DFT results

[MS-PBEl] Sc3Ga2N5 (space group Immm) (remark: doubtful: it includes the strain energy of another functional's geometry): formation enthalpy = -1.04 eV atom⁻¹
[vdW-DF2] Sr2PdGa10 (space group I4/mmm) (remark: doubtful: it includes the strain energy of another functional's geometry): formation enthalpy = -0.27 eV atom⁻¹
[HSE06] LaScCu4 (space group P6/mmm) (remark: doubtful: it includes the strain energy of another functional's geometry): formation enthalpy = -0.20 eV atom⁻¹
[BLYP] TiHfZr7 (space group P-6m2) (remark: doubtful: it includes the strain energy of another functional's geometry): formation enthalpy = 0.04 eV atom⁻¹
[PET-OMAD-S (machine-learned potential)] CdSiP2 (space group I-42d): formation enthalpy = -0.21 eV atom⁻¹; vs observed: formation enthalpy -0.2819 eV/atom
[PET-MAD-S 1.6 (machine-learned potential)] Ba2SnTe3 (space group C2/c): formation enthalpy = -1.49 eV atom⁻¹
[PET-OMat-S (machine-learned potential)] Ti6Co5Ir (space group Immm): formation enthalpy = -0.48 eV atom⁻¹
[PET-MAD-S 1.6 (machine-learned potential)] Mg2Zn3S4Se (space group I-4m2): formation enthalpy = -1.23 eV atom⁻¹
[r²SCAN+SOC] Ag2AsSe3 (space group Imm2) (remark: doubtful: it includes the strain energy of another functional's geometry): formation enthalpy = -0.11 eV atom⁻¹
[rVV10] PdCuBr6 (space group C2/m): formation enthalpy = -0.51 eV atom⁻¹
[SG4] Ba2ZnHg3Al2Ge2 (space group C2) (remark: doubtful: it includes the strain energy of another functional's geometry): formation enthalpy = -0.38 eV atom⁻¹
[r2SCAN] NpCuPO (space group P4/nmm): formation enthalpy = -1.84 eV atom⁻¹
[HSE06] Pt2PdCu3 (space group P4/mmm) (remark: doubtful: it includes the strain energy of another functional's geometry): formation enthalpy = -0.18 eV atom⁻¹
[PBEsol] MgZn2Cd3S2Se4 (space group Cm): formation enthalpy = -0.74 eV atom⁻¹
[r2SCAN] ScAg2Zn (space group Cmcm): formation enthalpy = -0.21 eV atom⁻¹
[optB88-vdW] Ti5Tl3 (space group Cmmm) (remark: doubtful: it includes the strain energy of another functional's geometry): formation enthalpy = 0.16 eV atom⁻¹
[WC] GaAlNP (space group P3m1) (remark: doubtful: it includes the strain energy of another functional's geometry): formation enthalpy = -0.48 eV atom⁻¹
[r²SCAN+D4+SOC] K2AgAuTe2 (space group P-6m2) (remark: doubtful: it includes the strain energy of another functional's geometry): formation enthalpy = -0.72 eV atom⁻¹
[MACE-MPA-0 (machine-learned potential)] CaLa2YIn8 (space group R3m): formation enthalpy = -0.41 eV atom⁻¹
[GAM] Al2CO (space group I-42d): formation enthalpy = -0.54 eV atom⁻¹
[r2SCAN] W2O3I4 (space group C2/m) (remark: doubtful: it includes the strain energy of another functional's geometry): formation enthalpy = -1.25 eV atom⁻¹
[HSE06] ScAlGe (space group I4/mmm) (remark: doubtful: it includes the strain energy of another functional's geometry): formation enthalpy = -0.63 eV atom⁻¹
[PBEsol] VMo2CrN4 (space group P3m1): formation enthalpy = -0.81 eV atom⁻¹
[LDA] Sr5N2Se2 (space group C2/m): formation enthalpy = -1.54 eV atom⁻¹
[r2SCAN] TaTi5Fe2 (space group P-4m2): formation enthalpy = 0.11 eV atom⁻¹
[PBEsol] Cs2HgTe2 (space group Ibam): formation enthalpy = -0.81 eV atom⁻¹
[HSE06] Rb3KZn2SnPb (space group Pm): formation enthalpy = -0.16 eV atom⁻¹
[r²SCAN+SOC] Sc6Al2N (space group Fm-3m): formation enthalpy = -0.77 eV atom⁻¹
[PBEsol] Rb4SbAsSn2H2 (space group Pm): formation enthalpy = -0.32 eV atom⁻¹
[r²SCAN+D4+SOC] In4AlP2As3 (space group Cm) (remark: doubtful: it includes the strain energy of another functional's geometry): formation enthalpy = -0.42 eV atom⁻¹
[r2SCAN] Zr2Mo3Ge4 (space group P21/c): formation enthalpy = -0.49 eV atom⁻¹
[vdW-DF2] RuCo5Ni4 (space group Pm) (remark: doubtful: it includes the strain energy of another functional's geometry): formation enthalpy = 0.10 eV atom⁻¹